{"compound": "Na2TaNbO6", "space_group": "R-3, No. 148", "method": "GGA-PBE", "computed bandgap [eV]": 2.41}
{"compound": "TaPI", "space_group": "P-6m2, No. 187", "system": "P-6m2 order with 5% unlike pairs", "method": "r2SCAN+D3(BJ)", "density of states within about 0.4 eV of the Fermi energy [states/eV per atom]": 0.512, "energy per atom referenced to the P-6m2-ordered phase with 30% unlike pairs [meV atom⁻¹]": -67.97}
{"compound": "MoSSe", "space_group": "P63mc, No. 186", "method": "PBE+D3(BJ)", "lowest optical-branch frequency at the BZ center (negative for an imaginary mode) [cm⁻¹]": 33.49}
{"compound": "ordered AlP0.25As0.75", "space_group": "Amm2, No. 38", "method": "r²SCAN", "incompressibility [GPa]": 79}
{"compound": "RuCoCu4Al6", "space_group": "P2/m, No. 10", "system": "at 4.5 GPa", "method": "GGA-PBEsol", "density of states within about 0.4 eV of the Fermi energy [states/eV per atom]": 0.424}
{"compound": "CsRbMn2O3", "space_group": "Pnma, No. 62", "method": "PBE+U", "maximum local spin moment [μB]": 4.420}
{"compound": "anti-CdI2-type Ta2C", "system": "-2% biaxial strain in the (0001) plane", "method": "PET-OMat-S (machine-learned potential)", "total energy per atom referenced to zero strain [meV atom⁻¹]": 17.04, "average in-plane normal stress (+ tensile, − compressive) [GPa]": -10.22}
{"compound": "Ir2ZnC2", "space_group": "I4/mmm, No. 139", "system": "on the lattice of Ir2ZnB2", "method": "GGA-PBE", "average nearest-neighbour interatomic distance [Å]": 2.172, "avg. NN distance at the C site (8 neighbors) [Å]": 2.065}
{"compound": "Cs3BrI2", "space_group": "P4/mmm, No. 123", "system": "+1.5% biaxial strain in the (001) plane", "method": "GGA-PBEsol", "lowest optical-branch frequency at the BZ center (negative for an imaginary mode) [cm⁻¹]": 23.65}
{"compound": "HfNb4C5", "space_group": "R-3m, No. 166", "system": "-1.2% biaxial strain in the (0001) plane", "method": "GGA-PBE", "total energy per atom referenced to zero strain [meV atom⁻¹]": 6.256, "average in-plane normal stress (+ tensile, − compressive) [GPa]": -7.219}
{"compound": "ordered Sb2Se1.5Te1.5", "space_group": "Pm, No. 6", "system": "-3% uniaxial strain along [100], other dimensions held", "expt.": "unstrained Sb2Se1.5Te1.5 (alloy): optical gap 0.09 eV (optical properties)", "method": "PBE+D3(BJ)", "computed bandgap [eV]": 0.16}
{"compound": "ZrGeO4", "space_group": "Cmmm, No. 65", "method": "GGA-PBE", "directionally averaged hole effective mass (harmonic mean) [m₀]": 1.757, "Hill shear modulus [GPa]": 102.4, "polycrystalline Young's modulus (Hill) [GPa]": 262.0, "VRH Poisson's ratio": 0.280, "polycrystalline longitudinal elastic wave velocity v_l [km s⁻¹]": 7.805}
{"compound": "ordered W0.5Mo0.5Se2", "space_group": "P-6m2, No. 187", "method": "rev-vdW-DF2", "volume [Å³/atom]": 20.9}
{"compound": "In2O", "space_group": "Pn-3m, No. 224", "system": "at 2 GPa", "method": "GGA-PBEsol", "volume [Å³/atom]": 20.8}
{"compound": "Ag2TaNbO6", "space_group": "R-3, No. 148", "method": "r²SCAN", "remark": "doubtful: it includes the strain energy of another functional's geometry", "formation enthalpy [eV/atom]": -2.18}
{"compound": "Hf4S5SeTe2", "space_group": "P3m1", "method": "LDA", "remark": "doubtful: it includes the strain energy of another functional's geometry", "formation enthalpy [eV/atom]": -1.24}